According to r2SCAN+rVV10, aniline adsorbed on Cu2O(100) with 5.6 bridging OH per nm² (a model of copper's native oxide) (1.43 nm² cell) (remark: not checked against measurements) has a molecular adsorption energy (negative if bound) of -0.91 eV. According to ωB97M-V//r2SCAN+rVV10, PCl3 adsorbed on amorphous Al2O3 film surface with an areal OH density of 7.2/nm² (in-plane cell area 1.11 nm²) (remark: not checked against measurements; includes a surface proton's move; one patch of a glass that a learned potential made; the slab has a lower form) has a molecular adsorption energy (negative if bound) of -0.77 eV.